First-principles data

Q: What does GGA-PBEsol give for rhombohedral ordered MgIn0.5Ga1.5O4 (R-3m) (biaxial ε∥ = -1.6%, (0001) plane)?
A: The effective mass of electrons is 0.28 m₀.

Task: estimate the PBE0 result for tetragonal TiO2 (P4_2/mnm) (fixed GeO2 cell).
Answer: theoretical direct gap Eg,dir 4.232 eV
When unstrained TiO2 (rutile, P42/mnm) is measured, the smallest direct gap is 3.2 eV.

Q: What does GGA-PBEsol give for monoclinic Ni3Fe2Mn (P2/m) (biaxial ε∥ = -2.25%, (001) plane)?
A: The average DOS within approximately ±0.2 eV of the Fermi level is 1.031 states/eV per atom, the electron spin polarization in an energy window around EF is 27.33 %, the largest atomic spin magnetic moment is 2.359 μB and the average of the two in-plane principal stresses (tension taken as positive) is -10.94 GPa.

Task: estimate the GGA-PBEsol result for orthorhombic VTiO4 (Pmn2_1) (under +6.75% shear between [001] and [100]).
Answer: total magnetic moment per atom 0.17 μB/atom

Task: estimate the GGA-PBE result for TiTaSi2 (Immm) (+3% biaxial strain in the (010) plane).
Answer: length of lattice vector a 3.678 Å, lattice parameter b 4.407 Å, c-axis lattice parameter 7.746 Å, density 7.538 g/cm³, mean NN distance 2.661 Å and minimum first-shell distance around Si 2.651 Å

Task: estimate the GGA-PBE result for trigonal Ag21V2Ti5 (P-3m1).
Answer: formation energy 0.25 eV/atom

Task: estimate the GGA-PBEsol result for Li12Bi4SO11 (Amm2) (on the lattice of Li12Au4SO11).
Answer: mean NN distance 1.928 Å and average distance from the Bi site to its 4 nearest neighbors 2.252 Å

Q: What does GGA-PBE give for Sc5Fe2In4 (Pbam)?
A: The volume per atom is 20.2 Å3/atom.